Calculated properties

fluorinated (111) facet of bixbyite Y2O3 carrying 3.1 F per square nanometre, reaction Y* + 3 F* + CH4(g) → Y vacancy + YF2(CH3)(g) + HF(g) at a top Y atom (originally bonded to 3 O and 3 F), 1.94 nm² surface cell; ωB97M-V//r²SCAN+rVV10 (remark: r2SCAN+rVV10 missed its lab check on which materials etch); total reaction energy per atom removed 11.71 eV
W(110) (clean surface), reaction Mo(CO)6 → Mo(CO)5* + CO* at a full inhibitor layer of aniline (bound by aniline → C6H6N* + ½ H2; 2.0 per nm²), 1.48 nm² supercell; rev-vdW-DF2//r²SCAN+rVV10 (remark: not checked against measurements; other bonds change too); reaction energy before product desorption, relative to the separated reactants -3.96 eV